Computed values

Task: estimate the HSE06 on r²SCAN geometries result for an O atom (bonded to 2 In and 1 Ga; 3.74 Å from the defect) at interstitial H (charge -1; as H on metal; nearest metals Ga at 1.6 Å, In at 2.1 Å, In at 2.7 Å, Zn at 3.3 Å and In at 3.4 Å) in non-crystalline InGaZnO₄ (remark: such values missed their lab check; a learned potential made the glass; usually not the lowest form at this charge).
Answer: ¹⁷O quadrupole coupling C_Q (eQV_zz/h) 5.87 MHz

Task: estimate the DFT (r2SCAN) result for an O atom (bonded to 1 Ga and 3 Zn; 3.03 Å from the defect) at interstitial H (charge -1; as a hydroxyl; nearest metals Zn at 2.4 Å, Zn at 2.4 Å, In at 2.6 Å, Zn at 2.7 Å and Zn at 2.7 Å) in a-In–Ga–Zn–O with cation ratio In:Ga:Zn = 1:3:6 (remark: such values missed their lab check; a learned potential made the glass; metals trap two of the electrons, and in HSE06 such forms are almost never as stable as charge +1).
Answer: ¹⁷O quadrupole coupling C_Q (eQV_zz/h) 2.62 MHz and asymmetry parameter η of the electric field gradient tensor 0.25

Task: estimate the LAK on r²SCAN geometries result for an O atom (bonded to 3 In and 1 Zn; 2.98 Å from the defect) at an O vacancy holding one H (charge +1; as H on metal; the missing O was bonded to 3 In; nearest metals In at 2.1 Å, In at 2.2 Å, In at 2.4 Å, In at 3.1 Å and In at 3.2 Å) in a-In–Ga–Zn–O with cation ratio In:Ga:Zn = 4:2:3 (remark: such values missed their lab check; a learned potential made the glass; the sign means little, as η is near 1).
Answer: ¹⁷O quadrupole coupling C_Q (eQV_zz/h) 2.47 MHz

Task: estimate the DFT (r2SCAN) result for an O atom (bonded to 2 In and 2 Zn; 2.86 Å from the defect) at an O vacancy holding one H (charge -1; as H on metal; the missing O was bonded to 2 In and 1 Zn; nearest metals In at 1.6 Å, In at 2.1 Å, In at 2.2 Å, Zn at 2.6 Å and Zn at 3.1 Å) in amorphous In-Ga-Zn oxide (In:Ga:Zn = 3:1:1) (remark: such values missed their lab check; a learned potential made the glass; it may ionize in a larger cell; metals trap two of the electrons, and in HSE06 such forms are almost never as stable as charge +1).
Answer: ¹⁷O quadrupole coupling C_Q (eQV_zz/h) -2.41 MHz and asymmetry parameter η of the electric field gradient tensor 0.62

Q: What does DFT (r2SCAN) give for an O atom (bonded to 3 In; 3.00 Å from the defect) at an O vacancy holding one H (charge -1; as H on metal; the missing O was bonded to 4 In; nearest metals In at 1.9 Å, In at 2.4 Å, In at 2.7 Å, In at 2.9 Å and In at 3.5 Å) in a-In–Ga–Zn–O with cation ratio In:Ga:Zn = 2:1:1 (remark: such values missed their lab check; a learned potential made the glass; it may ionize in a larger cell; metals trap two of the electrons, and in HSE06 such forms are almost never as stable as charge +1)?
A: The ¹⁷O quadrupole coupling C_Q (eQV_zz/h) is 4.27 MHz and the asymmetry parameter η of the electric field gradient tensor is 0.42.

Task: estimate the DFT (r2SCAN) result for an O atom (bonded to 2 In and 2 Zn; 3.52 Å from the defect) at interstitial H (charge -1; as H on metal; nearest metals In at 2.0 Å, In at 2.0 Å, Zn at 2.8 Å, In at 2.9 Å and In at 3.8 Å) in indium zinc oxide (amorphous, 1 In per 1 Zn) (remark: such values missed their lab check; a learned potential made the glass; usually not the lowest form at this charge).
Answer: ¹⁷O quadrupole coupling C_Q (eQV_zz/h) -1.62 MHz and asymmetry parameter η of the electric field gradient tensor 0.88

Q: What does DFT (r2SCAN) give for an O atom (bonded to 2 In and 2 Zn at 1.99 to 2.15 Å) (the lower in coupling of 2 such) in a-In–Ga–Zn–O with cation ratio In:Ga:Zn = 5:1:6 (defect-free, quenched sample 2) (remark: such values missed their lab check; a learned potential made the glass)?
A: The ¹⁷O quadrupole coupling C_Q (eQV_zz/h) is -2.46 MHz and the asymmetry parameter η of the electric field gradient tensor is 0.06.